Simulation summary

HfPtSe4 (space group C2/m); r²SCAN+D3(BJ); avg. NN distance at the Se site (3 neighbors) 2.601 Å
WTiSn$_2$Se$_8$ (tungsten titanium tin selenide) (space group No. 12); DFT-r2SCAN; avg. NN distance at the Se site (3 neighbors) 2.656 Å
HfTiZr$_2$Se$_8$ (hafnium titanium zirconium selenide) (space group No. 5); r²SCAN+D3(BJ); avg. NN distance at the Se site (3 neighbors) 2.649 Å
Ge1 Se4 Sn2 Zn1 (space group No. 6); r²SCAN+rVV10; avg. NN distance at the Se site (3 neighbors) 2.605 Å
NbWSe$_4$ (niobium tungsten selenide) (space group No. 8); r²SCAN+rVV10; avg. NN distance at the Se site (3 neighbors) 2.567 Å
GaAl$_2$Se$_3$ (gallium aluminum selenide) (space group No. 12); HSE06+D3; avg. NN distance at the Se site (3 neighbors) 2.456 Å
Ni$_2$CuAuSe$_8$ (nickel copper gold selenide) (space group No. 12); r²SCAN+rVV10; avg. NN distance at the Se site (3 neighbors) 2.430 Å